First-principles data

SiBr$_{2}$I$_{2}$(a) → SiBrI$_{2}$(a) + Br(a) on the Si-terminated (10$\bar{1}$2) face of NbSi$_{2}$ was studied in RPBE//rev-vdW-DF2 (remark: not checked against measurements), where its energy change of the surface reaction, each species adsorbed on its own equals -1.22 eV.